{"formula": "α-Al₂O₃", "case": "Ga dopant on an Al site paired with a missing O atom (Ga_Al–v_O), charge +1, spin 1/2, about C1 symmetry, nucleus: O with 3 Al at 1.85 to 1.98 Å and 1 Ga at 2.03 Å, 2.03 Å from the atom with the most spin", "xc": "HSE", "remark": "this charge is never the stable one", "¹⁷O A-tensor eigenvalue of smallest magnitude [MHz]": -15.6, "intermediate-magnitude principal value of the ¹⁷O hyperfine tensor [MHz]": -15.7, "¹⁷O principal hyperfine coupling constant (largest in magnitude) [MHz]": -38.3, "core-polarization contribution to the ¹⁷O isotropic hyperfine coupling constant [MHz]": 5.84}